{"formula": "bimolecular gas-phase exchange Al(CH3)3 + BH3 → AlH(CH3)2 + BH2CH3", "xc": "PW6B95-D3(BJ)//ωB97X-D3(BJ)", "remark": "not checked against measurements", "reaction enthalpy at 298 K [kJ/mol]": -13.9}
{"formula": "gas-phase reaction Zr(NHtBu)(NMe2)3 → Zr(NH2)(NMe2)3 + Me2C=CH2", "xc": "ωB97M(2)//PBE0-D3(BJ)", "remark": "not checked against measurements", "reaction enthalpy at 298 K [kJ/mol]": 73.9}
{"formula": "gas-phase reaction W(OtBu)6 + H2O → W(OH)(OtBu)5 + tBuOH", "xc": "ωB97M(2)//PBE0-D3(BJ)", "remark": "not checked against measurements", "reaction enthalpy at 298 K [kJ/mol]": 1.1}
{"formula": "the gas-phase reaction SiCl3OCH(CH2N(CH3)2)(CH3) → CH3N(CH3)CH2CHCH2 + SiCl3OH", "xc": "PBE0-D3(BJ)", "remark": "not checked against measurements", "reaction enthalpy at 298 K [kJ/mol]": 85.0, "reaction entropy at 298 K and 1 bar [J/(mol K)]": 206}
{"formula": "the gas-phase reaction AlH2(vinyl) → AlH3 + C2H2", "xc": "CCSD(T)//PBE0-D3(BJ)", "remark": "not checked against measurements", "reaction enthalpy at 298 K [kJ/mol]": 177.8}
{"formula": "gas-phase proton-transfer reaction MoOCl4 + H2O2 → MoO(OOH)Cl3 + HCl", "xc": "r2SCAN-D4//ωB97X-D3(BJ)", "remark": "the same calculation in ωB97M-V missed its lab check on transition metals' reaction enthalpies", "reaction enthalpy at 298 K [kJ/mol]": -23.2}
{"formula": "gas-phase reaction ZrCpCl3 → ZrCpCl2 + Cl", "xc": "r2SCAN+rVV10//PBE0-D3(BJ)", "remark": "not checked against measurements", "reaction enthalpy at 298 K [kJ/mol]": 463.9}
{"formula": "the gas-phase reaction WF6 + cyclo[OSiH2OSiH2] → W(OSiH2OSiH2F)F5", "case": "second reactant: a molecular model of a siloxane ring of two Si; surface modeled: silica", "xc": "PW6B95-D3(BJ)//ωB97X-D3(BJ)", "remark": "not checked against measurements", "reaction enthalpy at 298 K [kJ/mol]": -177.0}